Calculated properties

ωB97X-D3(BJ) run on gaseous OsF3, name: osmium trifluoride finished: zero-point energy = 0.158 eV
ωB97X-D3(BJ) run on gaseous IrO(OH)⁻, doublet, anion of: hydroxooxoiridium finished: zero-point energy = 0.399 eV
ωB97X-D3(BJ) run on gaseous AlMe2(OPh)⁺, doublet, cation of: dimethyl(phenoxo)aluminium finished: zero-point energy = 4.534 eV
ωB97X-D3(BJ) run on gaseous Ta(NtBu)F2⁺, singlet, cation of: (tert-butylimido)difluorotantalum finished: zero-point energy = 3.593 eV
ωB97X-D3(BJ) run on gaseous SbI2⁺, singlet, cation of: antimony diiodide finished: zero-point energy = 0.037 eV
ωB97X-D3(BJ) run on gaseous InMe(iBu), name: isobutyl(methyl)indium finished: zero-point energy = 4.261 eV
ωB97X-D3(BJ) run on gaseous Cu(PMe3)⁺, singlet, cation of: (trimethylphosphine)copper finished: zero-point energy = 3.149 eV
ωB97X-D3(BJ) run on gaseous WO2, name: tungsten dioxide finished: zero-point energy = 0.154 eV
ωB97X-D3(BJ) run on gaseous TiCl3(NEtMe)⁻, doublet, anion of: trichloro(ethylmethylamido)titanium finished: zero-point energy = 3.093 eV
ωB97X-D3(BJ) run on gaseous In(NEtMe)3⁻, doublet, anion of: tris(ethylmethylamido)indium finished: zero-point energy = 8.912 eV
ωB97X-D3(BJ) run on gaseous HfBr(NMe2)2, name: bromobis(dimethylamido)hafnium finished: zero-point energy = 4.473 eV
ωB97X-D3(BJ) run on gaseous BHMe2, name: dimethylborane finished: zero-point energy = 2.312 eV
ωB97X-D3(BJ) run on gaseous PBr⁺, doublet, cation of: phosphorus monobromide finished: zero-point energy = 0.036 eV, harmonic wavenumber = 576 cm-1
ωB97X-D3(BJ) run on gaseous InMe2(NH3)⁺, singlet, cation of: amminedimethylindium finished: zero-point energy = 2.996 eV
ωB97X-D3(BJ) run on gaseous SnMe(OMe)2⁺, singlet, cation of: dimethoxo(methyl)tin finished: zero-point energy = 3.284 eV
ωB97X-D3(BJ) run on gaseous Rh(PH3), name: (phosphine)rhodium finished: zero-point energy = 0.747 eV, lowest harmonic wavenumber = 407 cm-1, highest harmonic wavenumber = 2460 cm-1
ωB97X-D3(BJ) run on gaseous CoF(CO)⁻, doublet, anion of: carbonylfluorocobalt finished: zero-point energy = 0.266 eV, lowest harmonic wavenumber = 108 cm-1, highest harmonic wavenumber = 1937 cm-1
ωB97X-D3(BJ) run on gaseous SnCl3I, name: trichloroiodotin finished: zero-point energy = 0.122 eV, lowest harmonic wavenumber = 78 cm-1, highest harmonic wavenumber = 414 cm-1
ωB97X-D3(BJ) run on gaseous H2O, name: water finished: zero-point energy = 0.584 eV
ωB97X-D3(BJ) run on gaseous CH3CF2CH3, name: 2,2-difluoropropane finished: zero-point energy = 2.404 eV
ωB97X-D3(BJ) run on gaseous CrCl3⁻, quintet, anion of: chromium trichloride finished: zero-point energy = 0.081 eV
ωB97X-D3(BJ) run on gaseous SeO2(OH)2, name: dihydroxodioxoselenium finished: zero-point energy = 0.969 eV, lowest harmonic wavenumber = 184 cm-1, highest harmonic wavenumber = 3801 cm-1
ωB97X-D3(BJ) run on gaseous IrOI2, name: diiodooxoiridium finished: zero-point energy = 0.117 eV
ωB97X-D3(BJ) run on gaseous SnMe3(NHMe)⁺, doublet, cation of: trimethyl(methylamido)tin finished: zero-point energy = 4.394 eV